| crystal | space group | method | remark | formation energy referenced to the Amm2 phases of MgSn$_{3}$O$_{4}$ and MgGe$_{3}$O$_{4}$ [meV atom⁻¹] |
|---|---|---|---|---|
| MgSn$_{2}$GeO$_{4}$ | Pm | rVV10 | doubtful: the cell and its end members may not have kept one structure | 7.357 |